Simulation summary

1. InNiSb [F-43m]: DFT-r2SCAN (remark: doubtful) density of states within about 0.4 eV of the Fermi energy 0.318 states/eV per atom